Computed values

Task: estimate the rVV10 result for Ca2O2BrCl in C2/m (remark: doubtful).
Answer: mean electron effective mass 1.34 electron masses